First-principles data

crystal, space group, functional, mean plasma frequency [eV]
SrPdBi, Pnma, "r2SCAN+rVV10, from the Fermi surface", 3.22